Calculated properties

Sr2Rh2Ge [Fdd2]
functional: r2SCAN
formation energy: -0.59 eV per atom